According to hybrid DFT (HSE06), Ta5 W3 (Im-3m) (remark: doubtful) has a mixing energy relative to W and Ta in the Im-3m structure of -48.06 meV atom⁻¹. According to hybrid DFT (HSE06), the H2 K1 Mn1 O5 P1 (100) surface (Pmn2_1) (d_slab = 11.3 Å) (remark: not the ground state) has a total magnetic moment per atom of 0.50 μB/atom. According to CAM-B3LYP, carbon replacing gallium (C_Ga) (site 2 of 2) in beta-gallium sesquiselenide (Cc) (1/12 substitution) has a calculated largest gap near EF of 4.332 eV, a calculated energy gap between occupied and unoccupied states of 4.332 eV, a total spin magnetic moment of the cell of 1 μ_B and a maximum local spin moment of 0.532 μ_B. Experiment gives undoped Ga2Se3 (β, Cc) a band gap of 1.96 eV (300 K, indirect, electroabsorption). According to PBEsol+DMFT, Cr3Si-type V3Ni has a calculated Eg of 0.00 eV. In the lab, it shows a band gap of 0 eV (A15, a metal, no gap). At the PBEsol+D3(BJ) level, the I3 K2 Na1 (100) surface (Immm) (d_slab = 4.8 Å) shows a CBM depth below vacuum of 2.03 eV. According to hybrid DFT (HSE06), a neutral copper interstitial defect (Cu_i) in Se6 Te1 Zn7 (Imm2) (28 atoms per supercell) has a calculated largest gap near EF of 1.589 eV and a calculated energy gap between occupied and unoccupied states of 0.000 eV. According to DFT-PBEsol, gallium replacing antimony (Ga_Sb) in Pt1 Sb2 Zr6 (P31m) (1/12 substitution) has a substitution energy E_sub of 0.90 eV. According to DFT (LDA), CaIn2Ga2 (I4/mmm) has a density of electronic states g(E) within roughly 0.4 eV on either side of the Fermi level of 0.312 states/eV per atom.